Calculated properties

* reaction Ir(cod)(Cp)* → Ir(cyclo[CCH2CH2CHCHCH2CH2CH])(Cp)* + H* on Ir(111) precovered with 5.6 CO per nm², 1.61 nm² cell, cod: 1,5-cyclooctadiene: harmonic transition-state theory on r2SCAN+rVV10//rev-vdW-DF2 (remark: the same calculation in rev-vdW-DF2 missed its lab check on clean surfaces' barriers; may be too fast, as any rise to the separated fragments isn't counted) log10 of the forward rate constant in s⁻¹ (200 °C) 7.7, log10 of the forward rate constant in s⁻¹ (300 °C) 8.7, log10 of the forward rate constant in s⁻¹ (400 °C) 9.4
* Al0.25Ga0.75N coherently grown on (0001)-oriented GaN, Ga atom (bonded to 3 N at 1.86 to 1.87 Å; 2.4 Å from the defect's centre; 6.0 Å into the GaN from the interface at the Ga face (0001) of GaN) at an N vacancy (charge +3; 6.2 Å into the GaN from the interface at the N face (000-1) of GaN) in a stack: PBEsol ΔSCF on HSE06 geometries (remark: atoms' shifts narrowly missed their lab check; one small model of the interface; the alloy is an ordered stand-in; a final state kept from drawing electrons into an empty level) core-level Ga 2p binding-energy shift (relative to the mean line inside the GaN without the defect) 1.70 eV, initial-state part of the Ga 2p shift (relative to the mean line inside the GaN without the defect) 1.92 eV, final-state (screening) part of the Ga 2p shift (relative to the mean line inside the GaN without the defect) -0.22 eV